r2SCAN meta-GGA run on Ga2O3 in the amorphous phase, O atom (bonded to 3 Ga; 2.58 Å from the defect) at interstitial H (charge -1; as H on metal; nearest metals Ga at 1.6 Å, Ga at 1.8 Å, Ga at 2.8 Å, Ga at 2.9 Å and Ga at 3.0 Å) (remark: not checked against measurements; a learned potential made the glass; usually not the lowest form at this charge; without the cell's charged background, about 0.2 eV higher per unit of positive charge; with the core hole its sign may differ) finished: O 1s binding energy shift in the initial-state approximation, relative to the O mean in the pristine film = -0.03 eV, initial-state O 1s core-level shift (CLS) from the same atom's binding energy in the pristine structure = -0.29 eV
DD-PBE0 on HSE06 geometries run on α-quartz SiO2 (#154), S_O–Hf_Si, charge -1, spin 1/2, about C1 symmetry, nucleus: S with 1 Si at 2.06 Å and 1 Hf at 2.42 Å, part of the defect, 2.42 Å from the atom with the most spin (remark: this charge is never the stable one; the isotropic part lacks core polarization) finished: isotropic component of the sulfur-33 hyperfine interaction = 9.52 MHz, dipolar part T of the ³³S hyperfine tensor (A∥ = A_iso + 2T) = 13.2 MHz
optB88-vdW//rev-vdW-DF2 run on Ti5Si3(0001), Si/Ti-terminated: cyclo[CCCHCHCHCH]* → cyclo[CCCCHCHCH]* + H* (remark: the same calculation in rev-vdW-DF2 missed its lab check; the program warned about an electronic state) finished: forward barrier Ea,fwd, referenced to the adsorbed reactant = 1.33 eV
r2SCAN+rVV10//rev-vdW-DF2 run on *HCOO → *HCO + *O over Pt(111) (remark: the same calculation in rev-vdW-DF2 missed its lab check) finished: forward barrier Ea,fwd, referenced to the adsorbed reactant = 1.59 eV
r2SCAN on HSE06 geometries run on wurtzite GaN (#186), Cd_Ga–Cd_Ga, charge +1, spin 3/2, about C1 symmetry, nucleus: Cd with 4 N at 2.11 to 2.19 Å, part of the defect, 2.14 Å from the atom with the most spin finished: spin-up minus spin-down electron count in the atom's Voronoi cell = 0.061 electrons
r2SCAN+rVV10 run on β-Si3N4(10-10) with 4.5 NH2 and 4.5 NH per nm², band of the antisymmetric N-H stretch of hydrogen-bonded NH2 bonded to Si (6 modes per cell) at the reacting site before the step N-H* + HfCl4 → N-HfCl3* + HCl, 1.3 nm² cell (remark: such values missed their lab check in r2SCAN+rVV10; rough for a hydrogen-bonded group) finished: anharmonicity-corrected wavenumber (Morse model) = 3371 cm-1
B3LYP-D4/C-PCM run on second activated complex formed when an aqueous OH⁻ ion cleaves the indium–phosphorus bond of the InP model compound In(OH)2(H2O)-PH2, 2 further explicit waters, etchant at 1 mol/L, hydrolysis; at this point: H transfer finished: r(In–P_leaving) = 4.181 Å, imaginary frequency (absolute value) = 1212 cm-1
LAK on r2SCAN geometries run on amorphous indium gallium oxide with an atomic In:Ga ratio of 2:1, O atom (bonded to 4 In; 3.41 Å from the defect) at an O vacancy (charge 0; the missing O was bonded to 2 In and 1 Ga; nearest metals Ga at 1.6 Å, In at 1.9 Å, In at 2.6 Å, Ga at 3.1 Å and In at 3.6 Å) (remark: such values missed their lab check; a learned potential made the glass) finished: ¹⁷O QCC (C_Q) = 1.40 MHz
r2SCAN+rVV10//rev-vdW-DF2 run on step Si2H6* → SiH3SiH2* + H* on Si-precovered CsCl-type RuSi(110) (Ru/Si termination, 14.4 Si nm⁻²), slab area 0.97 × 10⁻¹⁴ cm² per cell (remark: the same calculation in rev-vdW-DF2 missed its lab check on clean surfaces' barriers; it binds differently on the clean surface) finished: ΔΔE_TS (covered − clean, each vs. gas phase) = 2.85 eV
HSE06 on r2SCAN geometries run on amorphous InGaZnO_x (In/Ga/Zn molar ratio 3/2/1), O atom (bonded to 2 In and 1 Ga; 3.98 Å from the defect) at an O vacancy holding one H (charge +1; as H on metal; the missing O was bonded to 1 In, 2 Ga and 1 Zn; nearest metals Ga at 1.9 Å, In at 2.4 Å, Zn at 2.5 Å, Ga at 2.6 Å and Ga at 3.5 Å) (remark: such values missed their lab check; a learned potential made the glass) finished: ¹⁷O QCC (C_Q) = 6.15 MHz
PBEsol ΔSCF on HSE06 geometries run on SiO2/Si0.75Ge0.25(110) system with the in-plane lattice parameter fixed to that of Si, O atom (bonded to 2 Si at 1.61 to 1.62 Å with an angle of 131°; 2.6 Å from the defect's centre; 5.3 Å into the amorphous SiO2 from the interface) at an O dangling bond (backed by one Si) with F in place of the O (charge 0; 5.8 Å into the amorphous SiO2 from the interface) in a stack (remark: atoms' shifts narrowly missed their lab check; one small model of the interface) finished: O 1s binding energy shift with respect to the same atom without the defect = 0.25 eV, initial-state contribution to the O 1s core-level shift relative to the same atom without the defect = 0.23 eV, final-state (screening) contribution to the O 1s binding energy shift relative to the same atom in the defect-free structure = 0.02 eV
optB88-vdW//rev-vdW-DF2 run on reaction TiCpCl3(g) + 11/6 (CH3)2NNH2(g) → TiN(s) + CpH(g) + 11/6 CH3NCH2(g) + 1/6 N2(g) + 3 HCl(g) + 1/2 NH3(g) (remark: this method missed its lab check, putting depositions too far uphill) finished: electronic contribution to the reaction energy = 1.64 eV, Gibbs reaction energy at 200 °C, all gases at 1 bar each = -1.43 eV, Gibbs reaction energy at 300 °C, all gases at 1 bar each = -1.95 eV, Gibbs reaction energy at 400 °C, all gases at 1 bar each = -2.47 eV